{"compound": "monoclinic BaSe2O5", "space_group": "C2/c, No. 15", "method": "HSE06", "computed band gap [eV]": 4.33}
{"compound": "orthorhombic C10H13Br2N", "space_group": "Fdd2, No. 43", "method": "HSE06", "computed band gap [eV]": 4.10}